Computed values

Compound	Case	Functional	Remark	Result
gas-phase reaction ZrCl2(OH)2 → ZrCl2(OH) + OH	-	PBE0-D3(BJ)	not checked against measurements	bond dissociation enthalpy at 298 K 510.7 kJ/mol; reaction entropy at 298 K and 1 bar 145 J/(mol K)
gas-phase reaction ReCp(CO)2(thf) → ReCp(CO)(thf) + CO	thf: tetrahydrofuran	r²SCAN-D4//PBE0-D3(BJ)	not checked against measurements	bond dissociation enthalpy at 298 K 281.8 kJ/mol
the gas-phase reaction Y(Me-amd)3 → Y(Me-amd)2 + Me-amd	Me-amd: N,N'-dimethylacetamidinato	ωB97M(2)//PBE0-D3(BJ)	not checked against measurements	bond dissociation enthalpy at 298 K 478.8 kJ/mol
gas-phase reaction MoI → Mo + I	-	r²SCAN-D4//PBE0-D3(BJ)	-	bond dissociation enthalpy at 298 K 243.8 kJ/mol
gas-phase reaction BMe3 → BMe2 + Me	-	CCSD(T)//PBE0-D3(BJ)	not checked against measurements	bond dissociation enthalpy at 298 K 428.7 kJ/mol
gas-phase reaction ScEt3 → ScEt2 + Et	-	ωB97M-V//PBE0-D3(BJ)	not checked against measurements	bond dissociation enthalpy at 298 K 286.5 kJ/mol; G(products) − G(reactants) at 298 K and 1 bar 232 kJ/mol; G(products) − G(reactants) at 500 K and 1 bar 194 kJ/mol; G(products) − G(reactants) at 700 K and 1 bar 157 kJ/mol
gas-phase reaction BiH2(NH2) → BiH2 + NH2	-	PBE0-D3(BJ)	not checked against measurements	bond dissociation enthalpy at 298 K 210.0 kJ/mol; reaction entropy at 298 K and 1 bar 142 J/(mol K)
gas-phase reaction Sc(dmp)3 → Sc(dmp)2 + dmp	dmp: 3-dimethylaminopropyl	ωB97M(2)//PBE0-D3(BJ)	not checked against measurements; the functionals disagree widely	bond dissociation enthalpy at 298 K 332.2 kJ/mol
gas-phase reaction Mo(OiPr)6 → Mo(OiPr)5 + OiPr	-	PBE0-D3(BJ)	not checked against measurements	bond dissociation enthalpy at 298 K 202.5 kJ/mol; reaction entropy at 298 K and 1 bar 218 J/(mol K)
gas-phase reaction WF5(SMe) → WF5 + SMe	-	CCSD(T)//PBE0-D3(BJ)	not checked against measurements	bond dissociation enthalpy at 298 K 228.1 kJ/mol
gas-phase reaction SMe → S + Me	-	PBE0-D3(BJ)	not checked against measurements	bond dissociation enthalpy at 298 K 312.2 kJ/mol; reaction entropy at 298 K and 1 bar 118 J/(mol K)
the gas-phase reaction AlCl2(OH) → AlCl(OH) + Cl	-	r²SCAN-D4//PBE0-D3(BJ)	not checked against measurements	bond dissociation enthalpy at 298 K 480.0 kJ/mol
gas-phase reaction TaCl4(SMe) → TaCl4 + SMe	-	PBE0-D3(BJ)	not checked against measurements	bond dissociation enthalpy at 298 K 262.5 kJ/mol; reaction entropy at 298 K and 1 bar 174 J/(mol K)
the gas-phase reaction Ga(OAc)3 → Ga(OAc)2 + OAc	-	PBE0-D3(BJ)	not checked against measurements	bond dissociation enthalpy at 298 K 424.1 kJ/mol; reaction entropy at 298 K and 1 bar 201 J/(mol K)
gas-phase reaction InHCl2 → InCl2 + H	-	r²SCAN-D4//PBE0-D3(BJ)	not checked against measurements	bond dissociation enthalpy at 298 K 271.3 kJ/mol
gas-phase reaction ZnCl(NH2) → ZnCl + NH2	-	r²SCAN-D4//PBE0-D3(BJ)	not checked against measurements	bond dissociation enthalpy at 298 K 327.6 kJ/mol